Simulation summary

[hybrid DFT (HSE06)] corundum (aluminium oxide), complex of a N atom occupying an O lattice site and a Cu interstitial: total magnetic moment in charge state +2 = 2 μ_B, total magnetic moment in charge state +1 = 1 μ_B, total magnetic moment in charge state 0 = 0 μ_B
[r2SCAN with HSE06 band edges] rhombohedral Y6TeO12 (R-3, no. 148), Sb atom occupying a Te lattice site, growth conditions most conducive to defect formation (remark: further charges may be stable): formation energy at the VBM for charge state +1 = 1.60 eV, formation energy at the VBM for charge state 0 = 0.94 eV, formation energy at the VBM for charge state -1 = 2.02 eV
[DFT (r2SCAN)] rhombohedral CuGeAsS(01-12) (R3m, no. 160), terminated by AsS over Ge: work function Φ = 5.93 eV
[r2SCAN with HSE06 band edges] CuAu-I Ga0.5Al0.5As, As-on-Ga antisite defect, growth conditions most conducive to defect formation: formation energy at the VBM for charge state +2 = 0.15 eV, formation energy at the VBM for charge state +1 = 0.53 eV, formation energy at the VBM for charge state 0 = 1.35 eV, formation energy at the VBM for charge state -1 = 3.28 eV, formation energy at the VBM for charge state -2 = 5.23 eV
[hybrid DFT (HSE06)] orthorhombic hafnium dioxide (Pca2_1, no. 29), complex of a La atom occupying a Hf lattice site and a Mg atom occupying a Hf lattice site (remark: shallow levels aren't counted): min. stable charge state = -3 e
[DFT (r2SCAN)] hexagonal La3BeVS7(11-20) (P6_3, no. 173), terminated by La over LaS2, from the bulk band edges: IP = 3.89 eV
[r2SCAN with HSE06 band edges] cubic lanthanum(III) oxide, S atom occupying an O lattice site (remark: further charges may be stable): number of singly occupied orbitals in the +4 charge state = 0.00, number of singly occupied orbitals in the +2 charge state = 0.00, number of singly occupied orbitals in the 0 charge state = 0.00, number of singly occupied orbitals in the -1 charge state = 1
[hybrid DFT (HSE06)] monoclinic ordered Ge0.4375Si0.5625 (Pm, no. 6), As atom occupying a Ge lattice site, Wyckoff position 1b at (0.38, 0.5, 1.0) (remark: further charges may be stable): (1+/0) thermodynamic transition level above the valence band edge = 0.96 eV, (1+/0) thermodynamic transition level below the conduction band edge = 0.03 eV
[r2SCAN+rVV10] ilmenite-type TiSnO3 (R-3), self-trapped hole (remark: no self-trapped carrier was found): polaron stabilization energy = 0.00 eV
[hybrid DFT (HSE06)] tetragonal Nb2RuPtSn2(001) (I-42d, no. 122), terminated by half a plane of RuPt over Nb2Sn2, from the bulk band edges: IP = 4.83 eV
[r2SCAN+rVV10] 1T'-tantalum(IV) telluride(40-1) (C2/m, no. 12), terminated by Te over Te, TaTe and Ta: work function Φ = 5.04 eV
[r2SCAN with HSE06 band edges] monoclinic barium trimolybdate (P2_1/c, no. 14), O interstitial: 0–0 transition energy for electron capture starting from charge state +1 = 2.16 eV, reorganization energy for electron capture by the q = +1 defect = 1.36 eV, average phonon energy for electron capture in charge state +1 = 67 meV, lower-bound estimate of the Huang–Rhys parameter S for electron trapping in charge state +1 = 20.2, classical energy barrier to non-radiative electron capture by the defect in charge state +1 = 0.12 eV, luminescence peak if a centre of charge +1 captures an electron radiatively = 0.80 eV
[DFT (r2SCAN)] LiNbF6 (R-3), (01-12) surface, ending in F over 2 F: surface formation energy = 0.14 J m⁻²
[r2SCAN with HSE06 band edges] enargite-type copper(I) tetrathiophosphate, Mg atom occupying a Cu lattice site, under growth conditions most conducive to the defect, on the 2a site at (0, 0.15, 0) (remark: further charges may be stable): formation energy at the VBM for charge state +1 = 0.13 eV, formation energy at the VBM for charge state 0 = 2.10 eV, formation energy at the VBM for charge state -1 = 3.87 eV
[DFT (r2SCAN)] orthorhombic Ti3Sn7O20(110) (Cmmm, no. 65), terminated by 5 O over Ti2Sn3 and, on the other side, terminated by 5 O over TiSn4: γ_avg = 1.27 J m⁻², mean tensile surface stress τ (in-plane average) = 1.2 N/m
[DFT (r2SCAN)] orthorhombic DyCd3(001) (Cmcm, no. 63), terminated by DyCd3 over DyCd3: surface formation energy = 0.92 J m⁻²
[hybrid DFT (HSE06)] rutile SnO2 (P42/mnm), In on Sn's site next to Nb on Sn's site: total magnetic moment in charge state +1 = 1 μ_B, total magnetic moment in charge state 0 = 0 μ_B
[r2SCAN+rVV10 with HSE06 band edges] BiScTe3 (R3m), F on Te's site, site 3a at 0 0 0.82, in the growth that favours it most: formation energy at the VBM for charge state +1 = 0.96 eV, formation energy at the VBM for charge state -1 = 2.77 eV
[DFT (r2SCAN)] orthorhombic ScRuGa(101) (Imma, no. 74), terminated by half a plane of Ga over Sc: work function Φ = 3.48 eV
[r2SCAN+U] Zn4CoO5 (P3m1), (11-20) surface, ending in Zn4CoO5 over Zn4CoO5, pattern: 2 of 2 that end so, from the bulk band edges: IP = 5.77 eV
[hybrid DFT (HSE06)] GaxIn1−xSb (x = 0.622) (F-43m, no. 216), random solid solution: computed band gap including spin-orbit coupling = 0.35 eV, computed band gap bowing parameter = 0.50 eV
[DFT (r2SCAN)] tetragonal Sc2VIr5B2 (P4/mbm, no. 127), scandium–vanadium anti-site defect pair, charge: 0: swap energy ΔE_swap for two nearby atoms = 0.88 eV
[r2SCAN+rVV10 with HSE06 band edges] orthorhombic ordered Ga0.2Al0.8Sb (Imm2, no. 44), vacant Ga site, growth conditions most conducive to defect formation (remark: further charges may be stable): defect formation enthalpy with the Fermi energy at midgap = 2.04 eV
[r2SCAN+rVV10 with HSE06 band edges] orthorhombic Sr2GaAlSe5 (Cmc2_1, no. 36), vacant Al site (remark: further charges may be stable): zero-phonon transition energy for hole capture by the q = 0 defect = 1.14 eV, reorganisation energy λ for hole capture by a centre of charge 0 = 1.36 eV